Calculated properties

When the C_Si defect near the polar-face SiO₂/4H-SiC interface (interface 2, 4H-SiC (0001̄) (C face)/amorphous SiO₂, d = 1.3 Å into the SiO₂, site bonded to 4 O atoms) is calculated with TASK (remark: one site in one model; includes a wider rearrangement of the stack; involves a charge that breaks a bond of the interface's own; the same calculation in HSE06 missed its lab check), the effective correlation energy U (charge -1) is 0.66 eV.